Calculated properties

Calculations on Ni2PdPt3 (space group P4/mmm) with r2SCAN meta-GGA yield a principal EFG component Vzz at the Ni site of 3.08 ×10²¹ V/m², a Ni quadrupolar asymmetry parameter ηQ of 0.00, an unsigned quadrupole coupling constant (QCC) of Ni of 12.1 MHz, a highest ν_NQR(Ni) of 6.04 MHz, a principal EFG component Vzz at the Pd site of 0.26 ×10²¹ V/m² and a Pd quadrupolar asymmetry parameter ηQ of 0.00.
Calculations on V5Ir4Pd (space group P4/mmm) with r2SCAN meta-GGA yield a principal EFG component Vzz at the Pd site of 2.17 ×10²¹ V/m², a Pd quadrupolar asymmetry parameter ηQ of 0.00, an unsigned quadrupole coupling constant (QCC) of Pd of 34.6 MHz and a highest ν_NQR(Pd) of 10.4 MHz.